DFT results

PBEsol predicts that SnSi₉ in No. 119 has a density of 2.897 g/cm³, a mean distance to the nearest neighbour of 2.383 Å, a lattice constant a of 3.914 Å, a lattice constant c of 27.79 Å and a mean distance from the Sn site to its 4 nearest neighbours of 2.536 Å.

PBEsol predicts that La₂MnTiS₆ in No. 225 has a density of 4.911 g/cm³, a mean distance to the nearest neighbour of 2.464 Å, a lattice constant a of 9.185 Å and a mean distance from the Mn site to its 6 nearest neighbours of 2.258 Å.